Simulation summary

CsLiPbF₆ [P312]; PBEsol; lowest q = 0 optical phonon frequency ν_opt (minus sign if imaginary) 46.12 1/cm; mean electronic dielectric constant ε∞ 2.179; isotropically averaged refractive index n(λ → ∞) 1.476; linear birefringence (e-ray index minus o-ray index) -0.017
HfAgPtZn [I-4m2]; HSE06; volume 16.9 Å³ per atom
CsLuCdBr₆ [P312]; HSE06; volume 41.0 Å³ per atom
IrRh₂Zn [I4/mmm]; r²SCAN; unit-cell parameter a 3.810 Å; lattice parameter c 7.546 Å; D_calc 14.05 g/cc; average nearest-neighbor distance 2.681 Å
SrMn2As2 [P-3m1]; LDA (remark: not the ground state); magnetization M 0.73 Bohr magnetons per atom
Ga₂TaNbO₈ [Cm]; PBEsol (remark: doubtful); direction-averaged hole mass mh (harmonic mean) 2.607 m_0
HfIn3N4 [Pm-3m], +1.6% biaxial strain in the (110) plane, other dimensions held; GFN1-xTB (tight binding); lowest q = 0 optical phonon frequency ν_opt (minus sign if imaginary) -193.9 1/cm
AuCu4 [I4/m]; PET-OMAD-S (machine-learned potential); lowest q = 0 optical phonon frequency ν_opt (minus sign if imaginary) 120.6 1/cm
AlBN2 [R3m], -0.8% uniaxial strain along [0001]; LDA; volume 8.0 Å³ per atom
MgO [Fm-3m], +1.6% uniaxial strain along [110]; WC; calculated Eg^dir 4.540 eV; vs experimental value: unstrained MgO (Fm-3m): band gap = 7.7 eV (approximate)
Hf3SSe5 [P3m1]; rVV10 (remark: without LO-TO splitting); ω_max(Γ) 289 1/cm
CdSiPSb [I2₁2₁2₁], same cell size and shape as CdSiPAs; r²SCAN; calculated energy band gap 0.75 eV
AlGa₃AsSb₃ [Pmm2]; PBEsol; vt (polycrystal) 2.527 km s⁻¹; elastic Debye temperature θD 278.4 K
La4Cu2LiZnSi4 [Imm2]; r²SCAN; ΔHf -0.65 eV atom⁻¹
CaRuO₄ [I4₁/a], (001)-plane biaxial strain: +0.5%; optB88-vdW (remark: doubtful: the gap is so narrow that the bands may be crossed or inverted); calculated energy band gap 0.10 eV
C₃Ge₂Si [Imm2]; r2SCANh; calculated Eg^dir 2.627 eV
ScCuAg2 [P4mm]; LDA; DOS within ~0.2 eV of EF 0.446 states/eV per atom; mean magnitude of the group velocity on the Fermi surface 5.344 10⁵ m/s
MgLaAg2Cu2 [P-3m1]; r²SCAN; DOS within ~0.2 eV of EF 0.388 states/eV per atom
Li₄Sr₃SnSiN₆ [Cm]; r²SCAN (remark: without LO-TO splitting); ω_max(Γ) 798 1/cm
rutile tin dioxide; rigid-ion Morse (force field); lowest q = 0 optical phonon frequency ν_opt (minus sign if imaginary) 171.4 1/cm
Cd2STe [Pmn21], at 1 GPa; PBEsol; lowest q = 0 optical phonon frequency ν_opt (minus sign if imaginary) 29.30 1/cm
Na₂HfAs₂ [P3̄m1], same cell size and shape as Na₂ThAs₂; PBEsol+SOC; calculated energy band gap 0.22 eV
Ga₄AlInN₂As₄ [P1]; r2SCAN+rVV10 (remark: doubtful: it includes the strain energy of another functional's geometry); ΔHf -0.35 eV atom⁻¹
Cu₂YGaS₄ [I4̄]; MS0; volume 20.9 Å³ per atom